Calculations on the adsorbed O atom on suspended monolayer SnSe with the puckered, black-phosphorus-like structure with r²SCAN+rVV10 + spin-orbit coupling (remark: the same atoms are lower as another defect; an unsure charge correction; such values missed their lab check) yield a (−2/0) transition level above the valence band of 0.79 eV, a (−2/0) transition level below the conduction band of 0.51 eV and a vacuum-referenced (0/-2) charge transition level of -3.86 eV.

Calculations on a substitutional antimony impurity at the indium site (SbIn) in indium nitride (InN) with r²SCAN with HSE06 band edges + a hydrogenic model with r²SCAN's band mass (remark: an unsure finite-size correction; this method missed its lab check) yield a (+1/+2) double donor level above the valence band of 0.66 eV, a (+1/+2) double donor level below the conduction band of 0.02 eV, a (0/+1) donor level above the valence band of 0.67 eV and a donor ionization energy (0/+1) of 0.01 eV.

Calculations on Te_S in free-standing monolayer 1T-ZrS2 with dielectric-dependent range-separated hybrid r²SCAN (remark: one charge is never the lowest in HSE06 (negative U); such values missed their lab check) yield a (+1/+2) double donor level above the valence band of 0.73 eV, a (+1/+2) double donor level below the conduction band of 2.12 eV, a vacuum-referenced (+2/+1) charge transition level of -6.77 eV, a (0/+1) donor level above the valence band of 0.63 eV, a donor ionization energy (0/+1) of 2.23 eV and a vacuum-referenced (+1/0) charge transition level of -6.88 eV.

Calculations on Cd on Al's site in wurtzite AlN [P63mc] (net spin 1 μB at charge 0 and 0 μB at charge -1) with DD-r²SCAN yield an acceptor ionization energy (−1/0) of 1.47 eV and a (−1/0) acceptor level below the conduction band of 5.17 eV.

Calculations on a substitutional nickel impurity at the zirconium site (NiZr) in zirconium oxide (ZrO2) [P42/nmc, #137] with r²SCAN with HSE06 band edges (remark: less sure for a partly filled d or f shell; the host's gap may be too narrow; this method missed its lab check) yield a (−4/−3) transition level above the valence band of 5.19 eV and a (−4/−3) transition level below the conduction band of 0.52 eV.

Calculations on a substitutional yttrium impurity at the silicon site (YSi) in ordered Ge0.25Si0.75 [P-4m2, #115] (ordered alloy, 2g site coordinated by 2 Si and 2 Ge, mean distance 2.38 Å) with r²SCAN with HSE06 band edges (remark: a charge may not be stable; less sure for a partly filled d or f shell; this method missed its lab check) yield a (0/+1) donor level above the valence band of 0.35 eV, a donor ionization energy (0/+1) of 0.58 eV, an acceptor ionization energy (−1/0) of 0.38 eV and a (−1/0) acceptor level below the conduction band of 0.54 eV.

Calculations on Sb on N's site in β-Si3N4 [P63/m] (on the N site with 3 Si neighbours at a mean 1.74 Å, net spin 1 μB at charge +1 and 0 μB at charge 0) with DD-r²SCAN (remark: it has rearranged away from the named sites; one charge is never the lowest (negative U)) yield a (0/+1) donor level above the valence band of 2.33 eV and a donor ionization energy (0/+1) of 4.62 eV.

Calculations on N on Sb's site in free-standing monolayer antimonene (buckled honeycomb) with r²SCAN+rVV10 (remark: depends on the cell's size; such values missed their lab check) yield an acceptor ionization energy (−1/0) of 1.57 eV, a (−1/0) acceptor level below the conduction band of -0.06 eV and a vacuum-referenced (0/-1) charge transition level of -3.50 eV.

Calculations on one N atom replacing one O atom in amorphous In-Ga oxide (In:Ga atomic ratio 3:1) (average over 6 sites with 3 In and 1 Ga in the first shell of the replaced oxygen) with HSE06 (remark: a learned potential made the glass; not checked against measurements, and a related check on crystals missed) yield a (−1/+1) transition level above the valence band of 1.71 eV.

With HSE06 on r²SCAN geometries, we obtain for an interstitial lanthanum impurity in amorphous hydrogenated carbon (a-C:H, 36% H) (average of the lowest-energy sites of the cells) (remark: not checked against measurements; the glass is a bond-switching model) a (0/+1) donor level above the valence band of 1.44 eV.

With r²SCAN with HSE06 band edges, we obtain for interstitial C in anatase TiO2 [I41/amd] (remark: a lower state may be missing; a charge may not be stable; the host's gap is unsure) a (0/+4) transition level above the valence band of 3.50 eV and a (0/+4) transition level below the conduction band of 0.14 eV.

With rev-vdW-DF2, we obtain for Re on Mo's site beside an adatom of H in free-standing monolayer 2H-MoS2 (remark: such values missed their lab check) a (+1/+2) double donor level above the valence band of -0.07 eV, a (+1/+2) double donor level below the conduction band of 1.80 eV, a vacuum-referenced (+2/+1) charge transition level of -6.23 eV, a (0/+1) donor level above the valence band of 0.39 eV, a donor ionization energy (0/+1) of 1.34 eV and a vacuum-referenced (+1/0) charge transition level of -5.77 eV.

With r²SCAN+rVV10, we obtain for Au on S's site in free-standing monolayer 1T-SnS2 (remark: such values missed their lab check) a (0/+1) donor level above the valence band of 1.59 eV, a donor ionization energy (0/+1) of 0.37 eV and a vacuum-referenced (+1/0) charge transition level of -5.53 eV.

Calculations on Ti adatom on a freestanding 1T-phase ZrSe2 monolayer with HSE06 (remark: such values missed their lab check) yield a (+1/+2) double donor level above the valence band of 0.53 eV, a (+1/+2) double donor level below the conduction band of 0.67 eV, a vacuum-referenced (+2/+1) charge transition level of -5.65 eV, a (0/+1) donor level above the valence band of 0.94 eV, a donor ionization energy (0/+1) of 0.27 eV and a vacuum-referenced (+1/0) charge transition level of -5.24 eV.

Calculations on a substitutional germanium impurity at the arsenic site (GeAs) in monoclinic As2Se3 (site 4e (3 × Se, mean bond length 2.42 Å)) with G0W0@r²SCAN + r²SCAN+rVV10 relaxation energies (remark: a charge may not be stable; not converged with the cell's size; not checked against measurements) yield a (0/+1) donor level above the valence band of 0.85 eV and an acceptor ionization energy (−1/0) of 0.77 eV.

Calculations on Ca on Al's site in zinc-blende AlAs [F-43m] with r²SCAN with HSE06 band edges + a polaron self-interaction correction (remark: may be too deep; a charge may not be stable; this method missed its lab check) yield an acceptor ionization energy (−1/0) of 0.63 eV and a (−1/0) acceptor level below the conduction band of 1.46 eV.